DFT results

diamond-cubic Ge, interstitial vanadium atom, at the measured lattice, charge +2, spin 3/2, about Td symmetry, nucleus: Ge with 4 Ge at 2.45 to 2.52 Å and 1 V at 2.86 Å, 2.86 Å from the atom with the most spin, mean of 6 alike | HSE06 hybrid DFT (remark: the isotropic part lacks core polarization) | principal ⁷³Ge hyperfine value (smallest in size): 0.80 MHz | principal ⁷³Ge hyperfine value (middle in size): 1.47 MHz | principal ⁷³Ge hyperfine value (largest in size): -2.03 MHz
zinc-blende Si0.5Ge0.5, yttrium-for-silicon substitution (Y_Si), an ordered alloy, charge 0, spin 1/2, about Cs symmetry, nucleus: Ge with 4 Si at 2.39 to 2.42 Å, 3.19 Å from the atom with the most spin, mean of 2 alike | HSE06 hybrid DFT (remark: sensitive to the k-mesh; rough, as it's sensitive to the k-mesh; the isotropic part lacks core polarization) | principal ⁷³Ge hyperfine value (smallest in size): -9.64 MHz | principal ⁷³Ge hyperfine value (middle in size): -10.2 MHz | principal ⁷³Ge hyperfine value (largest in size): -12.8 MHz
rutile GeO2, copper-for-germanium substitution (Cu_Ge), charge -2, spin 1/2, about C2h symmetry, nucleus: Ge with 6 O at 1.80 to 1.93 Å, 2.83 Å from the atom with the most spin, mean of 2 alike | HSE06 hybrid DFT (remark: the isotropic part lacks core polarization) | principal ⁷³Ge hyperfine value (smallest in size): 3.50 MHz | principal ⁷³Ge hyperfine value (middle in size): 3.60 MHz | principal ⁷³Ge hyperfine value (largest in size): 3.84 MHz